DD-RSH-CAM gives Fe on Si's site in alpha-Si3N4 (space group P31c) (on the 6c site with 4 N neighbours at a mean 1.74 Å) (remark: not converged with the cell's size; less sure for a partly filled d or f shell; a charge may not be stable; the carriers may be the host's own; this method missed its lab check) a transition level above valence band (+2/+1) of 0.33 eV and a transition level below conduction band (+2/+1) of 6.92 eV. PBE0-D3(BJ) predicts that gaseous InCl2(NCO) has a dipole moment of 1.08 D, a HOMO energy of -9.00 eV, a theoretical HOMO-LUMO gap of 6.18 eV, a zero-point energy of 40.2 kJ/mol, a standard entropy at 298 K of 386 J/(mol K) and a harmonic wavenumber of the strongest infrared band of 2330 cm-1. r2SCAN+rVV10 predicts that the reaction O-H* + Hf(NO3)4 → O-Hf(NO3)3* + HNO3 on TiN(111), with a full layer of O in the places of the next N, and H on one O in three (0.93 nm² cell) has a length of the new Hf-O bond in the product of 2.23 Å. RPBE at r2SCAN's lattice gives Be on Al's site next to Mg on Al's site in wurtzite AlN (space group P63mc) (charge 0, C1 symmetry, atom: the defect's Be, with 3 N as neighbours) a single-atom (Einstein) wavenumber (stiffest axis, with all other atoms held) of 630 cm-1. r2SCAN predicts that an O atom (bonded to 2 In and 1 Zn; 3.17 Å from the defect) at an O vacancy (charge +2; the missing O was bonded to 2 In and 2 Zn; nearest metals Zn at 2.2 Å, In at 2.3 Å, In at 2.4 Å, Zn at 2.5 Å and Zn at 3.4 Å) in am-InGaZnO4 (remark: not checked against measurements; a learned potential made the glass; without the cell's charged background, about 0.2 eV higher per unit of positive charge; with the core hole its sign may differ) has an initial-state O 1s binding-energy shift (relative to its element's mean in the defect-free film) of -0.25 eV and an initial-state O 1s binding-energy shift (relative to the same atom without the defect) of 0.26 eV. r2SCAN+rVV10 predicts that the reaction Hf-O + NH3 → Hf-NH2 + H-O of one molecule with one Hf-O bond in HfO2 in non-crystalline form (at one 3.55 Å bond picked for a low transition state, with the attacked Hf bonded to 6 O, and the leaving O to 3 Hf at angles of 85°, 95° and 126° to the bond, at the transition state) (remark: a learned potential made the glass; other bonds change too; the attacked bond doesn't fully break) has an imaginary wavenumber with the rest of the glass held still of 918 cm-1, a distance from the attacked Hf to the leaving O of 3.32 Å, a distance from the attacked Hf to the molecule's N of 2.27 Å, a distance from the molecule's N to the transferred H of 1.29 Å and a distance from the leaving O to the transferred H of 1.27 Å. vdW-DF2 gives atomic Cl adsorbed on θ-TaN(0001), with a full layer of NH in the places of the next N (coverage of 1.12 nm⁻²) (remark: not checked against measurements; an idealized termination) an adsorption energy (negative if bound) of -2.20 eV and an adsorption energy (against half a free Cl2 molecule) of -1.06 eV. PBEsol gives a Nb-vacancy complex in face-centered cubic Ir (at the energy minimum of the migration path) (remark: a rival form or path lies close; this method missed its lab check) a relaxation volume of -2.7 Å³.